DFT results

The carbon-oxygen pair (C(i)–O(i)) in 4H-SiC (4H polytype, charge -1, Cs symmetry, local vibrational mode: the highest of 5 found about its light atoms, mainly a stretch of C-C) was studied in r2SCAN, where its isotope shift of the harmonic wavenumber (¹³C in place of ¹²C at the defect's C) equals -17.3 cm-1 and its isotope shift of the harmonic wavenumber (¹³C in place of ¹²C at a C 1.41 Å from the defect's C) equals -34.8 cm-1. The indium-lithium pair (In(Ga)–Li(Ga)) in wurtzite GaN [P63mc, hexagonal] (charge -2, Cs symmetry, local vibrational mode: the 7th highest of 9, in a phonon gap) was studied in r2SCAN (remark: its lab check passed, but had no case like this), where its isotope shift of the harmonic wavenumber (⁶Li in place of ⁷Li at the defect's Li) equals 9.1 cm-1 and its isotope shift of the harmonic wavenumber (¹⁵N in place of ¹⁴N at an N 2.03 Å from the defect's Li) equals -3.6 cm-1. An oxygen interstitial defect in zinc-blende InP [F-43m, cubic] (charge 0, C1 but nearly Cs symmetry, local vibrational mode: the 5th highest of 5 found about its light atoms, in a phonon gap) was studied in r2SCAN (remark: its lab check passed, but had no case like this; the defect has a further local mode, which wasn't calculated), where its isotope shift of the harmonic wavenumber (¹⁸O in place of ¹⁶O at the defect's O) equals -4.8 cm-1. The magnesium-nitrogen pair (Mg(Ga)–N(As)) in zinc-blende GaAs (charge -1, C3v symmetry, local vibrational mode: the 3rd highest of 3) was studied in r2SCAN, where its isotope shift of the harmonic wavenumber (¹⁵N in place of ¹⁴N at the defect's N) equals -0.6 cm-1 and its isotope shift of the harmonic wavenumber (²⁶Mg in place of ²⁴Mg at the defect's Mg) equals -6.0 cm-1.